| formula | space group | case | method | result | measured |
|---|---|---|---|---|---|
| HfSbNS | P21/m | - | PBE | calculated density 6.94 g/cm^3; signed distance to the hull of all other phases (positive above) 114 meV/atom; cohesion energy 5.37 eV atom⁻¹ | - |
| EuPt2Al2 | Fmmm | - | r2SCAN | calculated density 10.19 g/cm^3; signed distance to the hull of all other phases (positive above) 134 meV/atom; cohesion energy 5.15 eV atom⁻¹; Fermi-level density of states 0.64 per eV per atom | - |
| BaZnAlF7 | I4mm | - | r²SCAN+rVV10 | calculated density 5.06 g/cm^3; signed distance to the hull of all other phases (positive above) 235 meV/atom; cohesion energy 4.82 eV atom⁻¹ | - |
| SrAgGe3 | I4mm | - | r2SCAN | calculated density 6.25 g/cm^3; signed distance to the hull of all other phases (positive above) 77 meV/atom; cohesion energy 3.54 eV atom⁻¹; Fermi-level density of states 0.27 per eV per atom | - |
| PrOS | Cmce | - | PBE | calculated density 5.44 g/cm^3; signed distance to the hull of all other phases (positive above) 12 meV/atom | - |
| La2RhCd | Fm-3m | - | r2SCAN | calculated density 7.79 g/cm^3; signed distance to the hull of all other phases (positive above) 154 meV/atom; cohesion energy 4.03 eV atom⁻¹; Fermi-level density of states 0.66 per eV per atom | - |
| Cr2CClF | P2/m | - | r²SCAN+rVV10 | calculated density 4.42 g/cm^3; signed distance to the hull of all other phases (positive above) 15 meV/atom; cohesion energy 4.75 eV atom⁻¹ | - |
| MoN2H2 | I-42d | - | r2SCAN | calculated density 3.98 g/cm^3; cohesion energy 4.02 eV atom⁻¹; Fermi-level density of states 0.17 per eV per atom | - |
| K6VBiTe3 | P63mc | - | r2SCAN | calculated density 3.26 g/cm^3; signed distance to the hull of all other phases (positive above) 75 meV/atom; cohesion energy 2.64 eV atom⁻¹ | - |
| Mg4ZnSnSb2 | R3m | - | vdW-DF-cx | calculated density 4.33 g/cm^3; signed distance to the hull of all other phases (positive above) 73 meV/atom; Fermi-level density of states 0.14 per eV per atom | - |
| AgPI2F6 | P2/m | - | r2SCAN | calculated density 4.09 g/cm^3; signed distance to the hull of all other phases (positive above) 0 meV/atom; cohesion energy 3.36 eV atom⁻¹ | - |
| V2CH | R-3m | - | PBE | calculated density 5.63 g/cm^3; cohesion energy 5.69 eV atom⁻¹; Fermi-level density of states 0.55 per eV per atom | - |
| Rh3PS4 | Cc | - | r2SCAN | calculated density 6.19 g/cm^3; signed distance to the hull of all other phases (positive above) 48 meV/atom; cohesion energy 4.60 eV atom⁻¹ | - |
| WO2I2 | I4/mmm | - | PBE | calculated density 5.78 g/cm^3; signed distance to the hull of all other phases (positive above) -40 meV/atom; cohesion energy 4.71 eV atom⁻¹; Fermi-level density of states 0.21 per eV per atom | WO2I2 (phase not stated): density = 6.39 g/cm³ |
| CsNaThF6 | P-3 | - | r2SCAN | calculated density 5.46 g/cm^3; signed distance to the hull of all other phases (positive above) -11 meV/atom; cohesion energy 5.30 eV atom⁻¹ | - |
| MgCo2P2 | I4/mmm | - | r2SCAN | calculated density 5.34 g/cm^3; cohesion energy 4.17 eV atom⁻¹; Fermi-level density of states 0.319 per eV per atom | - |
| La6Ge3I5 | C2/m | - | r²SCAN+rVV10 | calculated density 5.52 g/cm^3; signed distance to the hull of all other phases (positive above) -13 meV/atom; cohesion energy 4.65 eV atom⁻¹; Fermi-level density of states 0.23 per eV per atom | - |
| Ba2MgUO6 | Fm-3m | - | r²SCAN+U | calculated density 7.11 g/cm^3; signed distance to the hull of all other phases (positive above) -15 meV/atom | - |
| CrAt3 | P63/mcm | - | r²SCAN+rVV10 | calculated density 7.45 g/cm^3; signed distance to the hull of all other phases (positive above) 30 meV/atom | - |
| CsPbSb | P-4m2 | - | r²SCAN+rVV10 | calculated density 6.16 g/cm^3; signed distance to the hull of all other phases (positive above) 23 meV/atom; cohesion energy 2.66 eV atom⁻¹ | - |
| BeP2O6 | C2/c | - | r²SCAN+rVV10 | calculated density 2.27 g/cm^3; cohesion energy 5.62 eV atom⁻¹ | - |
| spinel LiTi2O4 | - | - | r2SCAN | calculated density 3.75 g/cm^3; signed distance to the hull of all other phases (positive above) -14 meV/atom; cohesion energy 6.29 eV atom⁻¹; Fermi-level density of states 0.28 per eV per atom | - |
| NaCl-type MnN | - | - | r2SCAN | calculated density 6.23 g/cm^3; cohesion energy 4.60 eV atom⁻¹; Fermi-level density of states 0.305 per eV per atom | - |
| CuNiF6 | P-1 | - | r²SCAN+U | calculated density 4.56 g/cm^3; signed distance to the hull of all other phases (positive above) 27 meV/atom | - |
| BaMg(CO3)2 | P63/m | - | r2SCAN | calculated density 3.80 g/cm^3; signed distance to the hull of all other phases (positive above) 4 meV/atom; cohesion energy 5.93 eV atom⁻¹ | BaMg(CO3)2 (norsethite, R32): density = 3.838 g/cm³ (298 K, X-ray) |
| BaBe3O4 | P6322 | - | r2SCAN | calculated density 4.39 g/cm^3; cohesion energy 6.04 eV atom⁻¹ | - |
| Li3Cu3V2O8 | Pm | - | r2SCAN | calculated density 4.18 g/cm^3; signed distance to the hull of all other phases (positive above) 24 meV/atom; cohesion energy 4.98 eV atom⁻¹ | - |
| Ba2CoO4 | C2/m | - | r²SCAN+U | calculated density 5.52 g/cm^3 | - |
| KZn4P3 | R-3m | - | LAK | calculated density 3.98 g/cm^3; signed distance to the hull of all other phases (positive above) -11 meV/atom | - |
| Tl2ZnSe4 | I-4 | - | r2SCAN | calculated density 6.60 g/cm^3; signed distance to the hull of all other phases (positive above) 37 meV/atom; cohesion energy 2.67 eV atom⁻¹ | - |
| KGe2Te2 | P-3m1 | - | r²SCAN+rVV10 | calculated density 4.46 g/cm^3; signed distance to the hull of all other phases (positive above) 239 meV/atom; cohesion energy 3.03 eV atom⁻¹; Fermi-level density of states 0.51 per eV per atom | - |
| LiCu2PS4 | I-4 | spin polarisation off | r2SCAN | calculated density 3.45 g/cm^3; cohesion energy 3.66 eV atom⁻¹ | - |